Relaxed structures from a DFT study of the reaction SiH2Cl2* → SiHCl2* + H* on Si-terminated Mo3Si(110) precovered with 3.7 N(CH3)2 per nm²

They can include metastable forms and reference structures, such as a clean host or a free molecule. Learned potentials proposed many of the starting structures, and made any amorphous part.

A slab (C10H30Mo48N5Si24), relaxed in rev-vdW-DF2 with the first 32 atoms held:
117
Lattice="11.9807 0 0 -3.9936 11.2955 0 0 0 22.5" pbc="T T F"
Si 5.99 0 6
Si 9.984 1.412 6
Si 1.997 2.824 6
Si 5.99 4.236 6
Si -1.997 5.648 6
Si 1.997 7.06 6
Si 5.99 8.472 6
Si -1.997 9.884 6
Mo 0.499 0.706 6.865
Mo 3.494 0.706 6.865
Mo -0.499 3.53 6.865
Mo 8.486 3.53 6.865
Mo 4.493 6.354 6.865
Mo 7.488 6.354 6.865
Mo 0.499 9.178 6.865
Mo 3.494 9.178 6.865
Mo 7.987 0.706 7.729
Mo 5.99 2.118 7.729
Mo 3.994 3.53 7.729
Mo 1.997 4.942 7.729
Mo 0 6.354 7.729
Mo -1.997 7.766 7.729
Mo 7.987 9.178 7.729
Mo 5.99 10.589 7.729
Mo 1.498 2.118 8.594
Mo 10.483 2.118 8.594
Mo 6.489 4.942 8.594
Mo 9.485 4.942 8.594
Mo 2.496 7.766 8.594
Mo 5.491 7.766 8.594
Mo -1.498 10.589 8.594
Mo 1.498 10.589 8.594
Si 0.009 0.018 9.434
Si 8.002 2.834 9.433
Si -0.005 4.227 9.443
Si 4.002 5.652 9.435
Si 7.977 7.062 9.444
Si 0 8.481 9.445
Si 3.981 9.871 9.438
Si 3.998 1.398 9.451
Mo 9.423 0.619 10.319
Mo 6.557 0.78 10.306
Mo 5.458 3.465 10.33
Mo 2.542 3.585 10.319
Mo 1.461 6.3 10.32
Mo -1.464 6.406 10.315
Mo -2.543 9.116 10.341
Mo 6.543 9.271 10.303
Mo 9.972 3.529 11.144
Mo 5.993 6.348 11.144
Mo 3.989 7.773 11.144
Mo 1.991 0.703 11.157
Mo 0.009 2.108 11.151
Mo 7.985 4.937 11.154
Mo 1.999 9.169 11.163
Mo -0.017 10.585 11.168
Mo 4.449 2.09 12.042
Mo 0.469 4.893 12.003
Mo 3.523 5.004 12.001
Mo 8.444 7.696 12.033
Mo -0.466 7.783 12.011
Mo 7.525 2.187 12.081
Mo 4.452 10.538 12.116
Mo 7.548 10.637 12.085
Si 6.026 0.093 12.665
Si 9.954 1.346 12.679
Si 6.039 8.533 12.662
Si 5.954 4.239 12.835
Si -1.975 5.662 12.833
Si 2.028 2.901 12.853
Si 1.959 7.029 12.854
Si -1.996 9.836 12.864
H 8.594 3.675 14.388
H 2.836 9.292 14.413
H 7.153 6.361 14.478
H 0.34 10.023 14.526
N 1.761 2.642 14.57
H -0.075 3.657 14.601
N 5.979 4.611 14.557
N 9.918 5.299 14.558
N 2.268 7.273 14.575
N -1.748 9.803 14.612
H 3.483 1.453 14.78
H 8.181 9.513 15.002
H 5.284 2.703 15.081
C 9.22 4.172 15.141
H 1.816 5.27 15.058
C 6.369 5.9 15.099
H 5.521 6.612 15.147
H -0.813 6.911 15.056
C 2.865 8.466 15.138
H -0.161 1.974 15.189
C 0.473 2.889 15.172
C 2.574 1.727 15.34
C -0.451 9.82 15.261
H 3.926 8.302 15.419
H 2.024 0.795 15.55
C 5.48 3.677 15.55
C -1.375 6.105 15.548
C 2.214 6.179 15.53
C -2.843 9.577 15.541
H 9.922 3.424 15.556
H -0.227 8.85 15.746
H 3.223 5.942 15.921
H 4.541 4.029 16.018
H 8.57 4.505 15.97
H -0.664 5.494 16.135
H 6.763 5.779 16.123
H -2.701 8.638 16.109
H 2.323 8.78 16.051
H -0.405 10.595 16.051
H 0.589 3.24 16.216
H 2.878 2.179 16.305
H -2.094 6.552 16.262
H -2.918 10.398 16.28
H 6.227 3.527 16.353
H 1.578 6.445 16.397
